At the SOGGA level, L21 MnCo2Ge (remark: doubtful: the average over energy may be far from the value at the Fermi level itself, and can even change the other way) shows a spin polarisation in the vicinity of the Fermi level of 65.78 %.
At the HSEsol level, SiSbS3 in R-3 shows an E_onset (α = 10 μm⁻¹) of 2.226 eV, a reflectance R at λ = 589 nm of 36.26 %, an extinction coefficient at 589 nm of 0.367, a 193 nm refractive index of 1.687 and an extinction coefficient at 193 nm of 1.540.
At the r²SCAN level, Zr substituting for Hf in HfNi2Si2 in P4/nmm (1 in 8) shows an electronic density of states near the Fermi level (within about 0.4 eV) of 0.428 states/eV per atom.
At the r²SCAN level, Mg4Ga2BiSbN8 in Pm shows a polycrystalline shear modulus in the Voigt-Reuss-Hill approximation of 67.51 GPa, an E_VRH of 173.5 GPa, an alloy formation enthalpy from the Pmc21 parent compounds Mg2GaSbN4 and Mg2GaBiN4 of 1.783 meV atom⁻¹, a polycrystalline Poisson's ratio ν (Hill average) of 0.285, an aggregate compressional wave velocity VP of 6.494 km s⁻¹ and a vt (polycrystal) of 3.561 km s⁻¹.
At the HSE06 level, the (010) facet of BaLaAgS3 in P2_1/m (film thickness 6.4 Å) shows a calculated energy band gap of 2.27 eV.
At the MACE-MPA-0 (machine-learned potential) level, Rb4IrO4 in I4/m (remark: not the ground state) shows a C44 of 5.40 GPa, a polycrystalline Poisson's ratio ν (Hill average) of 0.343, an aggregate compressional wave velocity VP of 2.787 km s⁻¹, a vt (polycrystal) of 1.363 km s⁻¹ and a θD from the mean sound velocity of 162.8 K.
At the MS-B86bl level, the (11-20) facet of Mo3Co2NiSi3 in P3m1 (film thickness 7.6 Å) shows an E_vac − EF of 4.39 eV.
At the MGGAC level, a nanosheet of TeSe2 in R-3m (3 ML) shows an E_vac − E_CBM of 5.08 eV.
According to PBEsol+DMFT, a Ta_Ti center in Ti2NbMn3 in P4/mmm (substituted fraction x = 1/8) has a maximum dynamically screened moment of a d shell in the paramagnetic state of 0.913 μB and a max. instantaneous d moment of 2.199 μB.
According to r²SCAN, a V_Ga⁰ center in BaZn3Ga4 in P4/mmm (32-atom simulation cell) has an electronic density of states near the Fermi level (within about 0.4 eV) of 0.400 states/eV per atom.
At the SevenNet-l3i5 (machine-learned potential) level, Ca4IrPt in C2/c (remark: without LO-TO splitting) shows an ω_max(Γ) of 233 1/cm.
According to r²SCAN, a P_i⁰ center in GaAl6PAs6 in R3m (42-atom simulation cell) (remark: doubtful: the moment doesn't fit the electron count, so bands are partly filled on this k-mesh) has a net μ_spin per cell of 0.875 μB and a highest spin magnetic moment among all atomic sites of 0.260 μB.
At the HSE06 level, titanium dioxide in P6_3/mmc shows an E_f of -3.20 eV/atom. Experimentally, TiO2 (rutile, P42/mnm) has a formation enthalpy of -218 kcal/mol, or -3.151 eV/atom (298 K).
At the GW (G0W0@HSE06) level, Ca substituting for Sr in rock-salt SrO in Fm-3m (1 in 16) shows a calculated max. energy gap near EF of 5.345 eV and a calculated HOMO-LUMO gap of 5.345 eV. Experiment gives undoped SrO (Fm-3m) a band gap of 6.0 eV.
At the EV93 level, a Zn_Pd center (site 3 of 4) in Cr2MnPd9 in P4/mmm (substituted fraction x = 1/36) shows an electronic density of states near the Fermi level (within about 0.4 eV) of 1.168 states/eV per atom, a spin polarisation in the vicinity of the Fermi level of 39.86 % and a highest spin magnetic moment among all atomic sites of 3.999 μB.
According to r²SCAN+rVV10, the (10-11) surface of Ti2In2N in R-3m (5.4 Å film) (remark: doubtful: it includes the strain energy of another functional's geometry) has a surface energy σ of 1.85 J m⁻².